First-principles data

Sc2Sr2BaO6 (space group I4/mmm) / DFT (r2SCAN) / electron density-of-states effective mass: 2.1 m_e / conduction band effective density of states Nc at room temperature: 7.4e+19 per cm³ / CB1–CB2 separation: 3.04 eV / hole effective mass: 1.5 m_e / m*_DOS,h: 2.7 m_e / valence-band effective DOS at room temperature: 1.1e+20 per cm³
K3LiAs2O7 (space group C2221) / hybrid DFT (HSE06) / theoretical energy band gap: 5.78 eV
Li3Mg2PaSe6 (space group C2/m) / r²SCAN shifted to the HSE06 gap / zero-frequency electronic refractive index: 2.45 / high-frequency relative permittivity: 6.02 / index of refraction at 589 nm: 2.63 / long-wavelength birefringence: 0.069 / birefringence at 589 nm: 0.095 / Abbe number: 9.3
Sc4NiRh2Zn (space group R-3m) / DFT (r2SCAN) / Drude plasma frequency: 4.93 eV / rms Fermi velocity ⟨v_F²⟩^(1/2): 5.32 ×10⁵ m/s / resistivity–mean free path product (ρλ): 11.4 ×10⁻¹⁶ Ω m² / lowest free-carrier plasma energy: 4.78 eV / ħω_p (max): 5.00 eV / electrical resistivity times electron mean free path (ρ·λ) for transport along the best axis: 11.2 ×10⁻¹⁶ Ω m²
Sn4Pd2Rh (space group C2/m) / DFT (r2SCAN) / first-neighbor distance r(Rh–Sn): 2.66 Å / first-neighbor distance r(Pd–Sn): 2.70 Å
Co3Ge (space group Cmcm) / DFT (r2SCAN) / lightness in the CIE L*a*b* color space: 80 / a*: -4 / CIELAB b*: 3 / chroma in the CIE L*a*b* colour space: 5
Rb2U2O7 (space group P21/c) / r²SCAN shifted to the HSE06 gap / zero-frequency electronic refractive index: 1.91 / high-frequency relative permittivity: 3.64 / index of refraction at 589 nm: 1.96 / long-wavelength birefringence: 0.073 / birefringence at 589 nm: 0.055 / Abbe number: 23
Fr6At2Br3 (space group C2/m) / r²SCAN+rVV10 / At-site Vzz: 2.88 ×10²¹ V/m² / electric field gradient asymmetry η at the astatine nucleus: 0.07
CsCrUS4 (space group P-1) / hybrid DFT (HSE06) / theoretical direct band gap: 1.76 eV
ReTlCl4 (space group P-1) / r²SCAN+rVV10 / formation energy relative to the convex hull: 67 meV/atom / cohesive energy (E_coh): 3.61 eV/atom / crystallographic density Dx: 5.52 g/cm³ / SOC-corrected formation energy: -0.964 eV/atom
Nb2TiSe6 (space group C2/m) / r²SCAN+rVV10 / intensity reflection coefficient at 450 nm: 25 % / intensity reflection coefficient at 550 nm: 32 % / intensity reflection coefficient at 633 nm: 43 % / intensity reflection coefficient at 650 nm: 44 %
PtPdBaSb2 (space group I4/mmm) / r²SCAN+rVV10 / C11: 123 GPa / C12: 65.9 GPa / C13: 69.3 GPa / C33: 148 GPa / C44: 40.7 GPa / C66: 37.9 GPa
InRaIO6 (space group P312) / DFT (r2SCAN) / absolute value of eQV_zz/h at the oxygen nucleus: 8.67 MHz / highest NQR transition frequency for O: 2.55 MHz
Cu3Si (tricopper silicide) (space group Pmm2) / DFT (r2SCAN) / atomic volume: 11.7 Å^3/atom
Mo3MgS4 (space group P-1) / DFT (r2SCAN) / mh* (17° from c*): 1.3 m_e / valence-band hole effective mass at an angle of 15° to a: 2.1 m_e / effective hole mass along a direction 23 degrees from the crystallographic b axis: 2.9 m_e
AlGa3Y3Ge2 (space group P-62m) / DFT (r2SCAN) / average Bader volume of Y: 16.4 Å³ / average Bader volume of Ga: 21.9 Å³ / average Bader volume of Al: 14.6 Å³ / average Bader volume of Ge: 26.5 Å³